DFT results

crystal  symmetry  method  result
OsAlPbO6  P312, trigonal  DFT (r2SCAN)  nearest neighbours (Al–O) 1.89 Å; nearest neighbours (Os–O) 1.89 Å; nearest neighbours (Pb–O) 2.49 Å
V2NpNa3Se6  C2/m, monoclinic  DFT (r2SCAN)  nearest neighbours (V–Se) 2.64 Å; nearest neighbours (Np–Se) 2.82 Å; nearest neighbours (Na–Se) 2.89 Å
UPtTlSe3  Cmcm, orthorhombic  r2SCAN+rVV10  nearest neighbours (Pt–Se) 2.50 Å; nearest neighbours (U–Se) 2.82 Å; nearest neighbours (Tl–Se) 3.25 Å
Fe4TmGe2  P42/mnm, tetragonal  DFT (r2SCAN)  nearest neighbours (Fe–Ge) 2.42 Å; nearest neighbours (Tm–Ge) 2.93 Å
IrHf2Ge2  C2/m, monoclinic  DFT (r2SCAN)  nearest neighbours (Ir–Ge) 2.45 Å; nearest neighbours (Hf–Ge) 2.73 Å; nearest neighbours (Hf–Ir) 2.77 Å
ZnCuPt2  Cmmm, orthorhombic  DFT (r2SCAN)  nearest neighbours (Pt–Cu) 2.64 Å; nearest neighbours (Pt–Zn) 2.64 Å
Hf6GaAs2  P-62m  DFT (r2SCAN)  nearest neighbours (Hf–Ga) 2.64 Å; nearest neighbours (Hf–As) 2.76 Å
ScGe2 (scandium digermanide)  I41/amd, tetragonal  DFT (r2SCAN)  nearest neighbours (Ge–Ge) 2.54 Å; nearest neighbours (Sc–Ge) 2.80 Å
CuRhTa2  P4mm, tetragonal  DFT (r2SCAN)  nearest neighbours (Ta–Cu) 2.65 Å; nearest neighbours (Rh–Cu) 2.67 Å; nearest neighbours (Ta–Rh) 2.68 Å
HfInF6  Fm-3m, cubic  DFT (r2SCAN)  nearest neighbours (Hf–F) 2.00 Å; nearest neighbours (In–F) 2.30 Å
BaCoO3 (barium cobaltite)  C2, monoclinic  r2SCAN+U  nearest neighbours (Co–O) 1.84 Å; nearest neighbours (Ba–O) 2.74 Å
Ba12Sb5P2  C2/m, monoclinic  r2SCAN+rVV10  nearest neighbours (Ba–P) 3.12 Å; nearest neighbours (Ba–Sb) 3.44 Å
Sn12SrNa10  I-43m, cubic  DFT (r2SCAN)  nearest neighbours (Sn–Sn) 2.92 Å; nearest neighbours (Na–Sn) 3.22 Å; nearest neighbours (Sr–Sn) 3.47 Å
Cu(NH3)2Cl2  Cmcm  r2SCAN+rVV10  nearest neighbours (N–H) 1.02 Å; nearest neighbours (Cu–N) 1.96 Å; nearest neighbours (Cu–Cl) 2.36 Å
KTl2WF6  P21/c  r2SCAN+U  nearest neighbours (W–F) 2.08 Å; nearest neighbours (K–F) 2.58 Å; nearest neighbours (Tl–F) 2.77 Å
Al4AuPt3Ca2  P-4m2, tetragonal  DFT (r2SCAN)  nearest neighbours (Pt–Al) 2.46 Å; nearest neighbours (Au–Al) 2.53 Å; nearest neighbours (Ca–Al) 3.29 Å
InZnIrBa  R3m, rhombohedral  DFT (r2SCAN)  nearest neighbours (Ir–Zn) 2.57 Å; nearest neighbours (Ir–In) 2.78 Å; nearest neighbours (Ba–Zn) 3.46 Å
Ta3Si2  P4/mbm, tetragonal  DFT (r2SCAN)  nearest neighbours (Si–Si) 2.42 Å; nearest neighbours (Ta–Si) 2.58 Å
Pd3FeSc4  P4/mmm, tetragonal  DFT (r2SCAN)  nearest neighbours (Sc–Fe) 2.79 Å; nearest neighbours (Sc–Pd) 2.81 Å
NiSnSe  Pca21  DFT (r2SCAN)  nearest neighbours (Ni–Se) 2.42 Å; nearest neighbours (Ni–Sn) 2.58 Å
Al4CoMg  Pmma, orthorhombic  DFT (r2SCAN)  nearest neighbours (Co–Al) 2.32 Å; nearest neighbours (Mg–Co) 2.60 Å
AlCu2Ba2  R-3m, rhombohedral  r2SCAN+rVV10  nearest neighbours (Cu–Al) 2.51 Å; nearest neighbours (Ba–Cu) 3.07 Å
ReLi2H9  Cm, monoclinic  DFT (r2SCAN)  nearest neighbours (Re–H) 1.65 Å; nearest neighbours (Li–H) 1.98 Å
RbKCdCl4  I4mm  r2SCAN+rVV10  nearest neighbours (Cd–Cl) 2.58 Å; nearest neighbours (K–Cl) 3.11 Å; nearest neighbours (Rb–Cl) 3.14 Å
Ga2LiNaSi4O12  C2, monoclinic  DFT (r2SCAN)  nearest neighbours (Si–O) 1.60 Å; nearest neighbours (Ga–O) 1.90 Å; nearest neighbours (Li–O) 2.04 Å; nearest neighbours (Na–O) 2.33 Å
SnBiF7  P21/c, monoclinic  DFT (r2SCAN)  nearest neighbours (Sn–F) 1.96 Å; nearest neighbours (Bi–F) 2.23 Å
BeAlH5  C2/c  DFT (r2SCAN)  nearest neighbours (Be–H) 1.42 Å; nearest neighbours (Al–H) 1.69 Å
AlAc4Te3  Pm-3m, cubic  r2SCAN+rVV10  nearest neighbours (Ac–Te) 3.34 Å; nearest neighbours (Al–Ac) 3.34 Å
USc2Na3Se6  C2/m, monoclinic  DFT (r2SCAN)  nearest neighbours (Sc–Se) 2.75 Å; nearest neighbours (Na–Se) 2.91 Å; nearest neighbours (U–Se) 2.91 Å
Ir2Sr3Ba  C2/m, monoclinic  r2SCAN+rVV10  nearest neighbours (Ir–Ir) 2.42 Å; nearest neighbours (Sr–Ir) 2.97 Å; nearest neighbours (Ba–Ir) 3.13 Å
Ga9Pd3Sr2  C2/c, monoclinic  DFT (r2SCAN)  nearest neighbours (Pd–Ga) 2.64 Å; nearest neighbours (Sr–Ga) 3.11 Å
ZnCuY  P-62m, hexagonal  DFT (r2SCAN)  nearest neighbours (Cu–Zn) 2.56 Å; nearest neighbours (Y–Cu) 2.88 Å